Rb3K3Cu2O2 in P-4m2 was studied in AM05, where its E_form equals -0.34 eV/atom.
In2AlGaN3As in Amm2, no. 38 was studied in GGA-PBEsol, where its E_form equals -0.14 eV/atom.
TaNb3As2Bi2 in Pmm2 was studied in DFT-LDA, where its E_form equals -0.11 eV/atom.
Within PET-OMat-S (machine-learned potential), Ta2Nb2WGe5 in R-3m, no. 166 is found to have an E_form of 0.17 eV/atom.